DFT results

Task: estimate the GGA-PBEsol result for MgHgZnSe3 (space group Pmm2).
Answer: lowest zone-center optical phonon frequency (negative if imaginary) 22.90 1/cm, direction-averaged lattice contribution to the thermal conductivity at room temperature 1.870 W/m·K and isotropic average of the lattice thermal conductivity tensor at room temperature in the absence of isotopic disorder 1.905 W/m·K

Q: What does PET-OMat-S (machine-learned potential) give for SrZrRh2 (space group #123)?
A: The lowest zone-center optical phonon frequency (negative if imaginary) is 78.96 1/cm.

Q: What does GGA-PBEsol give for ordered Mg0.75Cd0.25O (space group #65)?
A: The lowest zone-center optical phonon frequency (negative if imaginary) is 148.1 1/cm, the one-third of the trace of the high-frequency dielectric tensor is 3.862 and the directionally averaged long-wavelength refractive index is 1.965.

Q: What does r²SCAN give for antiperovskite Sr3SnO (space group Pm-3m)?
A: The lowest zone-center optical phonon frequency (negative if imaginary) is 86.51 1/cm.

Task: estimate the HSE06+D3 result for ordered HgBr1.5I0.5 (space group #8) (1 GPa).
Answer: lowest zone-center optical phonon frequency (negative if imaginary) 12.61 1/cm

Task: estimate the PET-OMat-S (machine-learned potential) result for PdPt5Ag2 (space group Immm) (-0.8% uniaxial strain along [001]).
Answer: lowest zone-center optical phonon frequency (negative if imaginary) 72.99 1/cm

Q: What does r²SCAN give for BeZnSn2As4 (space group I-42m)?
A: The lowest zone-center optical phonon frequency (negative if imaginary) is 74.86 1/cm.

Q: What does r²SCAN give for WSnO4 (space group Pnna) (+1% biaxial strain in the (001) plane)?
A: The lowest zone-center optical phonon frequency (negative if imaginary) is -28.76 1/cm.

Task: estimate the GGA-PBEsol result for AuCu2AsTe4 (space group #121) (in the AgCu2AsTe4 lattice).
Answer: lowest zone-center optical phonon frequency (negative if imaginary) 37.35 1/cm

Task: estimate the r²SCAN result for HfFeIrIn (space group #216) (ε_biax = +1.2% in the (110) plane).
Answer: lowest zone-center optical phonon frequency (negative if imaginary) 153.6 1/cm

Q: What does r²SCAN give for LaCoRh (space group #74) (remark: not the ground state)?
A: The lowest zone-center optical phonon frequency (negative if imaginary) is 92.66 1/cm.

Task: estimate the PET-MAD-S 1.6 (machine-learned potential) result for Zn2Mg2SeTe3 (space group #160) (-1% uniaxial deformation along [11-20]).
Answer: lowest zone-center optical phonon frequency (negative if imaginary) 31.44 1/cm

Q: What does r²SCAN give for Ca3Pb6BiSb2 (space group #12) (in the Ca3In6BiSb2 lattice)?
A: The lowest zone-center optical phonon frequency (negative if imaginary) is 25.00 1/cm.

Task: estimate the PET-OMAD-S (machine-learned potential) result for HfZrTi2N4 (space group #65).
Answer: lowest zone-center optical phonon frequency (negative if imaginary) 113.1 1/cm

Task: estimate the MACE-MPA-0 (machine-learned potential) result for MoB2 (space group #59).
Answer: lowest zone-center optical phonon frequency (negative if imaginary) 161.2 1/cm

Task: estimate the r²SCAN result for Cd3SnTe4 (space group #166) (in the Pb3SnTe4 lattice).
Answer: lowest zone-center optical phonon frequency (negative if imaginary) -57.32 1/cm